DFT results

| Formula | Space group | Case | Functional | E_ads(H) from HSE06 [eV] |
|---|---|---|---|---|
| In2ZrBr6 | I4/m, no. 87 | (101) surface | the study of adsorption in HSE06 (starting from r²SCAN+rVV10's structures) | 1.48 |